First-principles data

According to r2SCAN, EuGa3Nb12O35F (P1) has a density of 5.43 g/cm³, an energy above competing phases of 93 meV/atom and a cohesive energy of 6.36 eV/atom.
According to r2SCAN, Y7V8O24 (P1) has a density of 5.37 g/cm³ and an energy above competing phases of 18 meV/atom.